Simulation summary

DFT (r2SCAN) gives Cs2TlMnCl6 (space group No. 225) a minimum optical phonon frequency ω_min at the Γ point (imaginary modes negative) of 37.21 cm-1. DFT (PBEsol) gives a (11-20) slab of Sc2C (space group No. 164) (9.9 Å thick layer) a density of states within about 0.2 eV of the Fermi energy of 0.845 states/eV per atom. DFT (PBEsol) predicts that a (010) slab of Na3SbCo2O6 (space group No. 12) (4.5 Å thick layer) has a surface energy γ of 0.74 J/m². HSE12s predicts that Hf2NbC3 (space group No. 164) has a density of states within about 0.4 eV of the Fermi energy of 0.198 states/eV per atom. SevenNet-0 (machine-learned potential) predicts that HfZrTiSe6 (space group No. 8) (remark: doubtful: it includes the strain energy of another functional's geometry) has a heat of formation of -1.25 eV per atom. rVV10 gives Mo4Cr2S4AsSe7 (space group No. 6) (closely spaced dopants) (remark: doubtful: the cells may differ in a second way, such as a distortion that only some of them made, so their differences needn't come from the stated change) an E_int of the pair (< 0 for attraction) of -0.675 eV. r2SCAN+rVV10 predicts that a (110) slab of MgSc3In2 (space group No. 123) (10.0 Å thick layer) has a WF of 4.18 eV. DFT (r2SCAN) predicts that a (101) slab of Hf5Fe4Ga (space group No. 123) (9.2 Å thick layer) has a density of states within about 0.2 eV of the Fermi energy of 0.560 states/eV per atom, a spin polarisation near the Fermi level of 1.65 % and a maximum site-projected spin moment of 2.982 μ_B. hybrid DFT (HSE06) predicts that a (001) slab of NiV2O6 (space group No. 15) (10.6 Å thick layer) has an average nearest-neighbor distance ⟨dNN⟩ of 1.690 Å, a film thickness measured between the outermost atomic centers of 10.94 Å and a smallest interatomic separation of 1.557 Å. r2SCAN+SOC gives a (10-10) slab of Hf6AlAs2 (space group No. 189) (18.8 Å thick layer) a density of states within about 0.2 eV of the Fermi energy of 0.618 states/eV per atom. hybrid DFT (HSE06) gives a (10-10) slab of Mg3Ir2PdIn3 (space group No. 189) (13.3 Å thick layer) (remark: doubtful: it includes the strain energy of another functional's geometry) a surface energy γ of 1.32 J/m². r2SCAN+D3(BJ) gives TaSe2 (space group No. 64) a heat of formation of -0.92 eV per atom. PET-MAD-S 1.6 (machine-learned potential) gives a neutral germanium vacancy (next to 3 Ge, 3 Nb, 2 Si and 2 Ti) in TiSiNbGe3 (space group No. 5) (36-atom simulation cell, with respect to the elemental phases) a defect formation enthalpy ΔHf of 1.31 eV. DFT (PBEsol) predicts that a nickel dopant on a chromium site in Cu2Cr3TaS8 (space group No. 166) (1 of 6 replaced) (remark: not the ground state) has a ΔE_sub of 1.09 eV. HSEsol predicts that MnCoPd2Ni8 (space group P-1) has a density of states within about 0.4 eV of the Fermi energy of 0.257 states/eV per atom, a spin polarisation near the Fermi level of -19.63 % and a maximum site-projected spin moment of 3.951 μ_B. hybrid DFT (HSE06) predicts that the (010) surface of Y6GaTe5 (space group C2/m) (12.8 Å film) has a WF of 2.84 eV. EAM (force field) gives Ta8Co3NiAl12 (space group No. 166) (remark: doubtful: it relaxed to a cell whose proportions differ from the given one's by over 8%) a volume of 16.0 Å³ per atom. PBEsol+D3 predicts that a (11-20) slab of Na5HCl4 (space group No. 166) (3.9 Å thick layer) (remark: doubtful: it includes the strain energy of another functional's geometry) has a surface energy γ of 0.48 J/m². TM gives Cs2K2HgSb2 (space group R-3m) an average electron effective mass of 0.27 mₑ. TM predicts that Y3GaN (space group No. 166) has a density of states within about 0.4 eV of the Fermi energy of 0.380 states/eV per atom. hybrid DFT (HSE06) predicts that TiO2(B) (space group No. 12) has a computed bandgap of 4.44 eV. Experiment gives it a band gap of 3.0 eV (TiO2 (B), n-type). DFT (r2SCAN) predicts that a neutral silicon vacancy in HfNi9Si2 (space group No. 123) (calculated in a cell of 48 atoms) has a density of states within about 0.4 eV of the Fermi energy of 0.710 states/eV per atom. DFT (r2SCAN) predicts that a (100) slab of NbNi2Al5 (space group No. 139) (9.8 Å thick layer) (remark: doubtful) has a density of states within about 0.2 eV of the Fermi energy of 0.324 states/eV per atom. DFT (PBEsol) predicts that As substituting for N in θ-TaN (space group P-6m2) (1 in 18) has a ΔE_sub of 5.26 eV.